Calculated properties

r²SCAN predicts that IrScSr3O6 (R-3c, rhombohedral) has a low-frequency dielectric constant of 13.4.
r²SCAN predicts that WZnCa2O6 (C2/m, monoclinic) has a low-frequency dielectric constant of 46.6.
r2SCAN+U and HSE06 gives VMgSiO5 (P1, triclinic) a low-frequency dielectric constant of 13.7.
r2SCAN and r2SCAN+rVV10 gives SnAu2BaSe3S (P1, triclinic) a low-frequency dielectric constant of 12.7.
r²SCAN gives CaAsP (C2, monoclinic) a low-frequency dielectric constant of 17.3.
r2SCAN+U and HSE06 gives FeGeSbO6 (P42nm, tetragonal) a low-frequency dielectric constant of 14.1.
r2SCAN and HSE06 gives Ca3Fe2N4 (Imm2) a low-frequency dielectric constant of 13.1.
r2SCAN and r2SCAN+rVV10 gives RbYbBr3 (Pnma) a low-frequency dielectric constant of 6.8.
r²SCAN predicts that SrB2S4 (P21/c, monoclinic) has a low-frequency dielectric constant of 9.6.
r²SCAN predicts that wadeite-type SnRb2Si3O9 has a low-frequency dielectric constant of 6.6.
r²SCAN predicts that ZnAsF7 (Imma, orthorhombic) has a low-frequency dielectric constant of 5.8.
r2SCAN and r2SCAN+rVV10 gives ZrP2S6 (Fdd2, orthorhombic) a low-frequency dielectric constant of 8.0.